Computed values

| crystal | space group | functional | remark | result |
|---|---|---|---|---|
| NbRu3Si4 | R3 | MACE-MPA-0 (machine-learned potential) | - | bulk modulus 212 GPa |
| PdCd | P4/mmm | LDA (VWN) | - | calculated band gap 0.00 eV |
| LaRu₂Sb₂ | I4/mmm | HSEsol | - | lowest optical phonon at the zone centre (negative if imaginary) 94.73 cm⁻¹ |
| Ga2S5 | I4/m | rSCAN | doubtful: it includes the strain energy of another functional's geometry | formation energy -0.43 eV/atom |